According to r2SCAN on r2SCAN+rVV10 geometries, an O atom (in C4H9AlO; bonded to C and Al; accepting an H bond from O) of the adsorbed product of the step O-AlMe(OiPr)* + H → O-Al(OiPr)(CH2)* + H2 (earlier: AlMe2(OiPr) monomer binds at O-H and loses Me as CH4) on α-cristobalite SiO2(101) with 4.9 single silanols per nm² (coverage 0.61 per nm²) (remark: the product may have lower forms) has a ground-state q_Bader(O) of -1.37 e, a Bader charge of O with the core hole (hole charge included) of -0.78 e and an extra electrons in the adsorbate's Bader volumes with the core hole relative to the ground state (overestimate of charge transfer) of 0.12.
According to r2SCAN on r2SCAN+rVV10 geometries, an O atom (bonded to F and 2 Al of the surface) of reacted atomic O (turned into FO (with F from the slab, on Al)) on fluorinated α-Al2O3(0001), with 15.3 bridging F per nm² (coverage 0.73 per nm²) (remark: other products may be lower) has a ground-state q_Bader(O) of -0.70 e.